Computed values

r2SCAN+rVV10 gives MoO2Cl2 adsorbed on a full inhibitor layer of ethanol (bound by EtOH + OH* → C2H5O* + H2O; 4.5 per nm²), less one molecule per cell, on hydroxylated m-ZrO2(-111) with 4.5 bridging OH/nm² (1.33 nm² supercell) a shortest distance from the molecule's Cl to the surface's Zr of 2.69 Å, a shortest distance from the molecule's O to the surface's Zr of 2.25 Å, a shortest distance from the molecule's Mo to the surface's O of 2.02 Å, a height of the precursor's Mo above the undisturbed layer's top heavy atom of -1.3 Å and a net Bader charge of the adsorbed molecule of -0.28 e.
binary-encounter-Bethe (BEB) theory on Hartree-Fock orbitals with an ωB97M-V threshold predicts that gaseous BMe3(NH3) (name: amminetrimethylboron) (remark: not checked against measurements) has a total electron-impact ionization cross section at 10 eV of 0.117 Å², a total electron-impact ionization cross section at 12 eV of 0.718 Å², a total electron-impact ionization cross section at 15 eV of 2.18 Å², a total electron-impact ionization cross section at 20 eV of 5.48 Å², a total electron-impact ionization cross section at 30 eV of 10.3 Å² and a total electron-impact ionization cross section at 50 eV of 14.1 Å².
HISS gives Be on Hf's site in monoclinic HfO2 (P21/c) (net spin 0 μB at charge 0 and 1 μB at charge -1, in a metastable form at charge 0) (remark: it has rearranged away from the named sites; the same atoms are lower as another defect; one charge is never the lowest (negative U); this method missed its lab check) a transition level above valence band (0/-1) of 1.62 eV and a transition level below conduction band (0/-1) of 4.95 eV.
r2SCAN+rVV10 gives bis(cyclopentadienyl)ruthenium adsorbed on a full inhibitor layer of butanal (bound by butanal → C4H7O* + ½ H2; 3.8 per nm²), less one molecule per cell, on pristine Ru(0001) (1.57 nm² supercell) (remark: not checked against measurements) a molecular adsorption energy (negative if bound) of -0.89 eV.
scalar-relativistic r2SCAN predicts that a neutral P atom interacting with a neutral Ca atom in vacuum (for the lowest-energy unrestricted determinant found) has a net number of unpaired spins (0.45 Å apart) of 1, a net number of unpaired spins (0.5 Å apart) of 1, a net number of unpaired spins (0.6 Å apart) of 1, a net number of unpaired spins (0.7 Å apart) of 1, a net number of unpaired spins (0.8 Å apart) of 5 and a net number of unpaired spins (0.9 Å apart) of 1.
ωB97M-V//ωB97X-D3(BJ) predicts that the gas-phase dissociative ionization e⁻ + CH2(SiCl3)2 → SiCl3CHSiCl3⁺ (rearranged) + H + 2 e⁻ (parent molecule: bis(trichlorosilyl)methane) (remark: not checked against measurements) has a thermochemical threshold energy at 0 K of 12.95 eV.
r2SCAN predicts that an In atom (with a share of the trapped electrons; neighbours O at 2.10, 2.21, 2.34 and 2.41 Å; nearest metal In at 2.98 Å; 2.09 Å from the defect) at an O vacancy holding one H (charge -1; as H on metal; the missing O was bonded to 2 Ga and 1 Zn; nearest metals In at 2.0 Å, In at 2.1 Å, In at 2.4 Å, Ga at 2.8 Å and Ga at 3.5 Å) in non-crystalline InGaZnO4 (remark: such values missed their lab check, which had only other elements; a learned potential made the glass; it may ionize in a larger cell; metals trap two of the electrons, and in HSE06 such forms are almost never as stable as charge +1; the sign means little, as η is near 1) has a quadrupole coupling C_Q of ¹¹⁵In of 396 MHz and a field-gradient asymmetry η of 0.93.
r2SCAN gives YAlSi (Cmcm) (DFT-r2SCAN optimised structure, a_0 < c_0 < b_0) a ballistic conductance per area (across the (111) plane) of 0.435 ×10¹⁵ S/m².